DFT results

Mobile holes (h⁺) in Li2TaNbO6 (space group R3, no. 146) was studied in HSE06 + SOC, where its 600 K Seebeck coefficient when doped to 1e+18 carriers per cubic centimeter equals 826 μV/K, its 600 K Seebeck coefficient when doped to 1e+19 carriers per cubic centimeter equals 628 μV/K, its 600 K Seebeck coefficient when doped to 1e+20 carriers per cubic centimeter equals 431 μV/K and its 600 K Seebeck coefficient when doped to 1e+21 carriers per cubic centimeter equals 245 μV/K.